r2SCAN+rVV10 gives monoclinic OsK₂Br₂Cl₄ (space group C2/m) a formation energy of -1.33 eV per atom.
r²SCAN predicts that PdAu4Zn (space group C2/m) has a formation energy of -0.15 eV per atom.
r²SCAN gives orthorhombic Ga₄Cu₅Sr₂ (space group Fmmm) a formation energy of -0.26 eV per atom.
r²SCAN predicts that monoclinic Ga₂MgBiO₆ (space group C2/c) has a formation energy of -1.89 eV per atom.